DFT results

Crystal & Space group & Functional & Remark & Magnetic moment per atom [μB per atom] \\
\hline
VCd$_{2}$BiO$_{6}$ & Cmc2$_{1}$ & DFT (r2SCAN) & - & 0.00 \\
Hg$_{2}$Ti$_{5}$C$_{3}$ & R$\bar{3}$m & DFT-PBEsol & - & 0.00 \\
Mg2TaN3 & Cmc21 & r2SCAN+rVV10 & - & 0.00 \\
Zr2Se3S3 & Pm & r2SCAN+D4 & - & 0.00 \\
Cu$_{3}$NiTi$_{8}$ & P4/mmm & DFT (r2SCAN) & the magnetic order is undecided & 0.00 \\
AgAsO$_{3}$ & C2/c & DFT (r2SCAN) & - & 0.00 \\
AlB2-type YB2 & P6/mmm & r2SCAN+rVV10 & - & 0.00 \\
InLiF$_{4}$ & Pbcn & hybrid DFT (HSE06) & - & 0.00 \\
Sn$_{3}$AuBa & I4mm & DFT (LDA) & - & 0.00 \\
Mg6Ga7O16 & I-43d & DFT (r2SCAN) & - & 0.00 \\
Mn$_{7}$Li$_{9}$O$_{16}$ & P$\bar{1}$ & r2SCAN+U & the magnetic order is undecided & 0.12 \\
Ir$_{3}$NiPr$_{2}$ & R$\bar{3}$m & DFT (r2SCAN) & 4f moments left out & 0.00 \\
InTi15O32 & P-4m2 & r2SCANh & the magnetic order is undecided & 0.02 \\
Ti8C4N & R-3m & DFT (r2SCAN) & - & 0.00 \\
L1₁-ordered CuPt & - & DFT (r2SCAN) & - & 0.00 \\
MoZrO$_{5}$ & C2/c & DFT (r2SCAN) & - & 0.00 \\
ordered Ag$_{2}$Te$_{0.5}$S$_{2.5}$ & P$\bar{1}$ & r2SCANh & - & 0.00 \\
Ti$_{3}$Ni$_{3}$Li$_{4}$Sb$_{2}$O$_{16}$ & Cm & r2SCAN+U & - & 0.00 \\
SnZr$_{7}$Fe$_{8}$Ca$_{12}$Si$_{4}$O$_{48}$ & P$\bar{1}$ & r2SCAN+U & - & 0.00 \\
Al$_{4}$CdSb$_{4}$S & R3m & DFT (r2SCAN) & - & 0.00 \\
ordered Mg$_{0.1875}$Hg$_{0.0625}$Zn$_{0.75}$Te & I$\bar{4}$m2 & HSEsol & - & 0.00 \\
NbGeSb & P4/nmm & DFT (r2SCAN) & - & 0.00 \\
xenotime ErPO$_{4}$ & - & DFT (r2SCAN) & 4f moments left out & 0.00 \\
Th2ReAl3 & P63/mmc & r2SCAN+rVV10 & - & 0.00 \\
RuSn$_{7}$O$_{16}$ & C2 & r2SCANh & the magnetic order is undecided & 0.08 \\
Li$_{5}$GeAs$_{3}$ & C2/c & DFT (r2SCAN) & - & 0.00 \\
PbZnC$_{8}$O$_{8}$N$_{12}$H$_{20}$Cl$_{4}$ & P$\bar{1}$ & HSE06+D3 & - & 0.00 \\
Sc7Ag2Te2 & Imm2 & r2SCAN+rVV10 & - & 0.22 \\
LiZnBO3 & Cc & DFT (r2SCAN) & - & 0.00 \\
Sc$_{3}$C$_{2}$ & R$\bar{3}$m & r2SCAN+D4 & - & 0.00 \\
Al$_{2}$Ni$_{6}$Zr$_{3}$ & Im$\bar{3}$m & DFT (r2SCAN) & - & 0.00 \\
BaNb7O9 & P4/mmm & DFT (r2SCAN) & - & 0.00 \\